gas-phase WH₂Cl₃···BH₃ adduct formed prior to ligand exchange to WH₃Cl₂ and BH₂Cl, spin-1/2 state by ωB97X-D3(BJ) => Hirshfeld group charge Q of the atoms originating from the first reactant -0.06 e, total spin population on the atoms of the first reactant 0.98
polar orthorhombic Hf₀.₅Zr₀.₅O₂ whose cation sites are 3.12% Al and 3.12% Gd, with 1.56% of the O sites vacant to compensate, cell and ions relaxed to zero stress, single Hf₁₅Zr₁₅AlGdO₆₃ SQS cell by LDA (remark: not checked against measurements) => unit-cell parameter a 5.200 Å, b 5.008 Å, cell length c 5.034 Å
amorphous mixed oxide of indium, gallium and zinc in the atomic proportions 4:1:1, O atom (bonded to 2 In, 1 Ga and 1 Zn; to 2 In and 1 Ga without the defect; 1.76 Å from the defect) at an O vacancy holding one H (charge -1; as H on metal; the missing O was bonded to 2 In, 1 Ga and 1 Zn; nearest metals Zn at 2.0 Å, In at 2.2 Å, In at 2.3 Å, Ga at 2.5 Å and Ga at 3.3 Å) by r²SCAN (remark: not checked against measurements; a learned potential made the glass; it may ionize in a larger cell; metals trap two of the electrons, and in HSE06 such forms are almost never as stable as charge +1; without the cell's charged background, about 0.2 eV higher per unit of positive charge; with the core hole its sign may differ) => initial-state chemical shift of the O 1s binding energy from its mean in the defect-free film 0.19 eV, ΔEB(O 1s, initial state) with respect to the same site in the defect-free cell 0.12 eV
(100) surface of silicon, initially bare with p(2×2) buckled dimers, after addition of 13.5 fluorine atoms per square nanometer, one impact of a neutral 25 eV Kr atom, normal impact, aimed 0.1 Å from the top Si atom, perpendicular distances of the path 1.30 Å to F 0.8 Å above the top and 1.50 Å to F 0.6 Å above the top, slab temperature 0 K, depth zero at the host's highest atom, positive into the slab, negative above by r²SCAN molecular dynamics (remark: one trajectory, not a mean) => potential energy gained by the system at time 337.8 fs 12.31 eV, potential energy gained by the system at time 547.8 fs 9.63 eV
O vacancy–H complex in the interface region of SiO₂ on Si(001), model no. 3, in the silicon, 0.3 Å away from interface 1 by HISS (remark: one site in one model; the same calculation in HSE06 missed its lab check) => E(+1/-1) − EV, with EV of Si 1.03 eV
vacant O site near the boundary between non-crystalline Y₂O₃ and non-crystalline SiO₂, site in the amorphous Y₂O₃ film, 2.7 Å off interface 1, CN = 4 (Y) by HISS (remark: one site in one model; the glass itself may hold the carrier; not converged with the cell's size; the same calculation in HSE06 missed its lab check) => (-1/-2) charge transition level above the a-Y₂O₃ VBM 5.68 eV
amorphous mixed oxide of indium, gallium and zinc in the atomic proportions 5:1:3, O atom (bonded to 3 In and 1 Zn at 2.01 to 2.29 Å), pristine structure from quench run 5 by r²SCAN (remark: such values missed their lab check; a learned potential made the glass) => ¹⁷O NMR quadrupolar coupling parameter C_Q 2.03 MHz, electric-field-gradient (EFG) asymmetry η 0.46
4H-SiC (space group P63mc), Al on Si's site next to Si on C's site, on the quasi-cubic site of C and the quasi-cubic site of Si, net spin 1 μB at charge 0 and 0 μB at charge -1 by HSE06 (remark: the pair isn't bound at some charges; such values missed their lab check) => free-to-bound emission linewidth at 0 K (electron capture in charge state 0) 0.40 eV, emission FWHM at 0 K for hole capture in charge state -1 0.38 eV